Computed values

hydroxylated α-Al2O3(0001) (15.3 bridging OH/nm²), Sb atom (in C4H10O2Sb; bonded to 2 O, and to O of the surface) of the adsorbed product of the step O-H* + Sb(OEt)3 → O-Sb(OEt)2* + EtOH, coverage 0.73 per nm²
functional: PBEsol ΔSCF on r2SCAN+rVV10 geometries
remark: its lab check passed, but had no case like this; its calibration, in a metal, may not carry over; the product may have lower forms; less sure, as electrons probably drifted into a level that the hole pulls down
core-level Sb 3d5/2 binding energy (from the vacuum level of the adsorbate-free surface, calibrated to one measured line): 534.20 eV

gas-phase formation of MoO(CH3S)Cl3 and HCl from MoOCl4 and CH3SH by protonolysis
functional: PW6B95-D3(BJ)//ωB97X-D3(BJ)
remark: the same calculation in ωB97M-V missed its lab check on transition metals' reaction enthalpies
reaction enthalpy at 298 K: -11.4 kJ/mol

aqueous-phase scission of the Si-O linkage by HF with H3O⁺ in the Si(OSiH3)2(CH3)-OSiH3 cluster representing a low-κ organosilicate dielectric, 3 further explicit waters, etchant at 1 mol/L, its parts already together, associative path
functional: LC-ωPBE-D3(BJ)/SMD//B3LYP-D4
remark: this method missed its lab check
Gibbs energy of the reactant complex relative to the separated reactants (25 °C): 31.3 kJ/mol
Gibbs energy of the first transition state relative to the separated reactants (Si-F forms and 2 H transfers, 25 °C): 89.2 kJ/mol
Gibbs energy of the first intermediate relative to the separated reactants (adduct, 25 °C): 87.4 kJ/mol
Gibbs energy of the second intermediate relative to the separated reactants (adduct, 25 °C): 62.4 kJ/mol
Gibbs energy of the product complex relative to the separated reactants (25 °C): 26.8 kJ/mol

In2O3 in the amorphous state, In atom (bonded to 5 O; to 6 O without the defect; 2.25 Å from the defect) at an O vacancy (charge 0; the missing O was bonded to 4 In; nearest metals In at 1.7 Å, In at 2.2 Å, In at 2.3 Å, In at 2.6 Å and In at 3.8 Å)
functional: LAK on r2SCAN geometries
remark: such values missed their lab check, which had only other elements; a learned potential made the glass; it may ionize in a larger cell; includes a lasting rearrangement of the glass
quadrupole coupling C_Q of ¹¹⁵In: -251 MHz

hexagonal Ti (space group P63/mmc), Be_Ti at the unstable stacking fault along the 1/3[-12-10] slip path on (10-10)
functional: DFT-r2SCAN
remark: this method probably overstates the magnetism
magnetic moment of Be (on the site nearest the fault plane): 0.00 μB
magnetic moment of Be (far from the fault): 0.00 μB

zircon-type ZrSiO4, pair made of a vacant oxygen site and a substitutional aluminum impurity at the silicon site, charge 0, spin 1/2, about Cs symmetry, nucleus: Zr with 8 O at 2.12 to 2.28 Å, 3.63 Å from the atom with the most spin
functional: r2SCAN on HSE06 geometries
remark: the isotropic part lacks core polarization; in a test radical the isotropic part was over 25% off the all-electron value
axial ⁹¹Zr hyperfine coupling b (A∥ = a + 2b): -1.60 MHz

monoclinic ZrO2 (space group P21/c), pair made of a substitutional nitrogen impurity at the oxygen site and a substitutional aluminum impurity at the zirconium site, charge +3, spin 1/2, on the O site with 3 Zr at a mean 2.09 Å, about C1 symmetry, nucleus: O with 1 Al at 1.84 Å and 3 Zr at 2.21 to 2.28 Å, 2.63 Å from the atom with the most spin
functional: PBEsol on HSE06 geometries
isotropic ¹⁷O hyperfine coupling a: -2.16 MHz
axial ¹⁷O hyperfine coupling b (A∥ = a + 2b): -2.35 MHz
net spin on the atom (in its Voronoi cell): 0.014 electrons

reaction Cu(cyclo[CCHCHCHCH])(P(CH3)3)* → Cu(P(CH3)3)* + cyclo[CCHCHCHCH]* on Al/Cu-terminated θ-CuAl2(101)
functional: rev-vdW-DF2
remark: this method puts whole depositions too far uphill
reaction energy (each species adsorbed separately): -0.52 eV

cubic Y2O3, pair made of a substitutional germanium impurity at the yttrium site and a substitutional germanium impurity at the yttrium site, charge -1, spin 1/2, on the Y site with 6 O at a mean 2.28 Å and the Y site with 6 O at a mean 2.28 Å, about C1 symmetry, nucleus: O with 3 Y at 2.17 to 2.21 Å, 2.75 Å from the atom with the most spin
functional: r2SCAN on HSE06 geometries
remark: this charge is never the stable one; in a test radical the isotropic part was over 25% off the all-electron value
isotropic ¹⁷O hyperfine coupling a: -17.4 MHz
axial ¹⁷O hyperfine coupling b (A∥ = a + 2b): -4.87 MHz

Ni(dmap)2 adsorbed on Al/Ni-terminated NiAl(110) precovered with 1.8 dmap per nm², 1.64 nm² cell, dmap: 1-dimethylamino-2-propoxide
functional: rev-vdW-DF2
remark: this method missed its lab check on clean surfaces; the search may have missed a lower arrangement of the layer; the clean surface was searched harder than the layer; it binds differently on the clean surface
change in adsorption energy from the clean surface (positive if weaker): 1.28 eV

alpha-quartz GeO2 (space group P3121), pair made of a substitutional aluminum impurity at the germanium site and a substitutional aluminum impurity at the germanium site, charge -1, spin 1/2, about C1 symmetry, nucleus: Al with 4 O at 1.72 to 1.83 Å, part of the defect, 1.83 Å from the atom with the most spin, mean of 2 alike
functional: DD-PBE0 on HSE06 geometries
remark: the isotropic part lacks core polarization
isotropic ²⁷Al hyperfine coupling a: -25.1 MHz
axial ²⁷Al hyperfine coupling b (A∥ = a + 2b): 1.22 MHz

Mn4 on S-deficient monolayer MoS2 (freestanding, one S vacancy per 16 top S sites), lowest form found, unreacted with the surface
functional: r2SCAN+rVV10
remark: this method missed its lab check; its magnetic state differs between methods; the flat form isn't level
binding energy per atom against free atoms (positive if bound): 2.38 eV

Si2N2O in the amorphous state, reaction Si-N + H2S → Si-SH + H-N of one molecule with one Si-N bond, at one 1.73 Å bond picked as typical, with the attacked Si bonded to 1 O and 3 N, and the leaving N to 3 Si at angles of 108° and 111° to the bond
functional: PBE0-D3(BJ) on r2SCAN+rVV10 geometries
remark: the same calculation in r2SCAN+rVV10 missed its lab check on reaction energies; a learned potential made the glass; the attacked bond doesn't fully break
reaction energy (from the free gas and the empty glass, negative if favourable): 3.13 eV

clean (111) surface of iridium, band of the antisymmetric C-H stretch of CH2 bonded to C and Zn (mixed with the antisymmetric C-H stretch of CH3 bonded to C; one mode per cell) at the reacting site after the step ZnEt2 → ZnEt* + Et*, 1.0 nm² cell
functional: r2SCAN+rVV10
remark: noisy force constants; the product may have lower forms
Cartesian force constant between the bond's two atoms (along the bond): 29.6 eV/Å²
share of the named motion in the band: 75 %

bond-breaking step (CH3)3CNH2* → CH3C(CH2)(CH3)NH2* + hydrogen adatom on molybdenum (110) with a preadsorbed CO density of 10.7 nm⁻², 1.12 nm² cell
functional: harmonic transition-state theory on rev-vdW-DF2
remark: this method missed its lab check on clean surfaces' barriers; any barrier to entering the layer is left out; may be too fast, as any rise to the separated fragments isn't counted
log10 of the reaction probability per collision from the gas (300 °C, if the layer doesn't block it): -8.2

wurtzite GaN, pair made of a vacant gallium site and a substitutional boron impurity at the gallium site, charge -1, C1 symmetry, local vibrational mode: the 4th highest of 6 found about its light atoms, in a phonon gap
functional: DFT-r2SCAN
remark: its lab check passed, but had no case like this
harmonic wavenumber: 455 cm-1
harmonic wavenumber (¹⁰B in place of ¹¹B at the defect's B): 460 cm-1